crystal & space group & theory & largest atomic moment [μB] & magnetisation [T] & size of the spin polarisation at Fermi level [%] & lead of parallel spins over the best other order [meV per magnetic atom] \\
\hline
Ca$_{2}$GdMg$_{2}$ & I4/mmm & PBE & 7.19 & 0.00 & 0.0 & -2 \\